Simulation summary

1. ordered Si0.25Ge0.75 (R3m), +3% equibiaxial strain in (0001): r²SCAN mean atomic volume 23 Å3/atom
2. BiYb2Te (R-3m): SevenNet-l3i5 (machine-learned potential) mean atomic volume 33 Å3/atom
3. Co3Ni (Pm-3m): r²SCAN mean atomic volume 11 Å3/atom
4. In2CdPd9 (P-3m1): HISS mean atomic volume 16 Å3/atom
5. ordered La3Sn0.5Si0.5C (Fm-3m): HISS mean atomic volume 28 Å3/atom
6. BaRbSb (F-43m): PET-OMAD-S (machine-learned potential) mean atomic volume 47 Å3/atom
7. InPdBaSi2 (I4mm): r²SCAN mean atomic volume 23 Å3/atom
8. TiTa2N3 (Amm2): SevenNet-0 (machine-learned potential) mean atomic volume 11 Å3/atom